Simulation summary

The initial uptake of bis(ethylcyclopentadienyl)ruthenium after the inhibitor chlorotrimethylsilane (100 Pa; a layer with a one-molecule gap in each cell wherever it stays) on clean TiN(100) versus NH<sub>2</sub>/NH-terminated amorphous Si<sub>3</sub>N<sub>4</sub> (4.3 and 4.3 nm⁻², respectively) (precursor at 10 Pa) was studied in transition-state theory on r2SCAN+rVV10 (no better than guessing on published processes) (remark: this method missed its lab check on sticking probabilities; first steps on ideal surfaces, not a film's selectivity; one patch of a glass that a learned potential made; the limits are for a further step that takes 1 s or no time; the slab has a lower form; this approach missed its lab check on selectivity), where its lower-bound estimate of the decadic logarithm of the uptake-rate ratio of TiN(100) to Si<sub>3</sub>N<sub>4</sub> at 250 °C equals 13.5, its lower-bound estimate of the decadic logarithm of the uptake-rate ratio of TiN(100) to Si<sub>3</sub>N<sub>4</sub> at 350 °C equals 11.4, its upper limit of log10 of the uptake rate on TiN(100) over that on Si<sub>3</sub>N<sub>4</sub> at 250 °C equals 17.7 and its upper limit of log10 of the uptake rate on TiN(100) over that on Si<sub>3</sub>N<sub>4</sub> at 350 °C equals 15.0.

Within ωB97M-V//ωB97X-D3(BJ), the IrBr<sub>2</sub> + O⁻ channel of DEA to gaseous IrOBr<sub>2</sub> (remark: not checked against measurements; unsure, as CCSD(T) disagrees) is found to have a reaction threshold energy from thermochemistry at 0 K of 2.57 eV.

Within LAK ΔSCF on r2SCAN geometries, a Ga atom (with a share of the trapped electrons; neighbours O at 2.02, 2.06 and 2.12 Å; nearest metal Ga at 2.85 Å; 3.99 Å from the defect) at interstitial H (charge -1; as a hydroxyl; nearest metals Zn at 2.4 Å, Ga at 2.5 Å, Zn at 2.6 Å, Ga at 2.7 Å and Zn at 2.7 Å) in amorphous In-Ga-Zn oxide (In:Ga:Zn = 1:2:1) (remark: not checked against measurements; a learned potential made the glass; it may ionize in a larger cell; metals trap two of the electrons, and in HSE06 such forms are almost never as stable as charge +1; without the cell's charged background, about 0.2 eV higher per unit of positive charge) is found to have a Ga 2p core-level binding energy shift relative to the Ga average in the defect-free film of -1.00 eV.

Within scalar-relativistic MP2, an isolated neutral Mn–Au atom pair (lowest electronic state found, relative to the separate atoms) (remark: not checked against measurements) is found to have an interaction potential at an internuclear distance of 2.2 Å of -1.790 eV.